DFT results

With PBE, we obtain for SrNi2As2 (I4/mmm) a density of states within about 0.2 eV of the Fermi level of 0.538 states/eV per atom.